| formula | space group | theory | mean Bader charge (La) [e] | mean Bader charge (Bi) [e] | mean Bader charge (O) [e] |
|---|---|---|---|---|---|
| Bi5 La9 O5 | #85 | r²SCAN+rVV10 | 1.71 | -1.69 | -1.40 |